Simulation summary

crystal & case & theory & remark & result \\
\hline
hydroxylated monoclinic HfO$_{2}$ ($\bar{1}$11) facet with 2.3 terminal OH and 2.3 μ-OH groups per nm² & C atom (in C3H5O2; bonded to 3 H and C) of reacted EtCOOH (split into C3H5O2 (on Hf) and H (on O)), at a coverage of 0.76/nm² & HSE06 ΔSCF on r2SCAN+rVV10 geometries & its lab check passed, but had no case like this; other products may be lower & C 1s core-level binding energy (CLBE, from the surface's pre-adsorption vacuum level, aligned to one measured peak) 290.36 eV \\
Ru(0001) slab with an ordered (2×2) overlayer of O adatoms in threefold hcp positions (¼ monolayer) & C atom (bonded to 2 H and 2 C; one of 2 alike) of intact adsorbed tricarbonyl(1,3-cyclohexadiene)ruthenium, at a coverage of 0.99/nm² & r2SCAN ΔSCF on r2SCAN+rVV10 geometries & its lab check passed, but had no case like this & Fermi-referenced C 1s XPS binding energy calibrated to a single measured peak 284.67 eV \\
O-covered Ir(111) (0.25 ML, fcc sites, 2×2) & C atom (bonded to 3 H and Si; C-Si 1.86 Å; one of 3 alike) of intact adsorbed SiMe4, at a coverage of 0.98/nm² & PBEsol ΔSCF on r2SCAN+rVV10 geometries & its lab check passed, but had no case like this; the hole is probably overscreened in this small cell & Fermi-referenced C 1s XPS binding energy calibrated to a single measured peak 283.55 eV \\
α-cristobalite SiO2(101) with 4.9 single silanols per nm² & C atom (in a molecule with no bond to the surface; bonded to H, N and C; one of 2 alike) of intact adsorbed pyridine, coverage 0.61 per nm² & r2SCAN ΔSCF on r2SCAN+rVV10 geometries & its lab check passed, but had no case like this & C 1s core-level binding energy (CLBE, from the surface's pre-adsorption vacuum level, aligned to one measured peak) 291.45 eV \\
clean (110) surface of molybdenum & C atom (in C8H13Pt; bonded to 3 H and Pt) of the adsorbed product of the step Pt(MeCp)Me3 → Pt(MeCp)Me2* + Me*, at a coverage of 0.89/nm² & RPBE ΔSCF on r2SCAN+rVV10 geometries & its lab check passed, but had no case like this; the product may have lower forms; a charge-transfer final state, so the main line may lie higher & Fermi-referenced C 1s XPS binding energy calibrated to a single measured peak 283.51 eV \\
bare RuAl(110) & C atom (bonded to 3 H and Si; one of 3 alike) of intact adsorbed SiMe3(NMe2), coverage 1.00 per nm² & RPBE ΔSCF on r2SCAN+rVV10 geometries & its lab check passed, but had no case like this; the hole is probably overscreened in this small cell; a charge-transfer final state, so the main line may lie higher & Fermi-referenced C 1s XPS binding energy calibrated to a single measured peak 285.09 eV \\
clean ($\bar{1}$11) face of ZrO$_{2}$ in the monoclinic phase & C atom (in C3H9Si; bonded to 3 H and Si; one of 3 alike) of reacted SiMe3(NHSiMe3) (split into C3H9Si (on O) and C3H10NSi (on Zr)), at a coverage of 0.75/nm² & PBEsol ΔSCF on r2SCAN+rVV10 geometries & its lab check passed, but had no case like this; other products may be lower & C 1s core-level binding energy (CLBE, from the surface's pre-adsorption vacuum level, aligned to one measured peak) 289.36 eV \\
bare α-Al$_{2}$O$_{3}$ (0001) substrate & C atom (bonded to 2 F and C, and to O of the surface) of intact adsorbed hexafluorobutadiene, at a coverage of 0.73/nm² & PBEsol ΔSCF on r2SCAN+rVV10 geometries & its lab check passed, but had no case like this & C 1s core-level binding energy (CLBE, from the surface's pre-adsorption vacuum level, aligned to one measured peak) 296.50 eV \\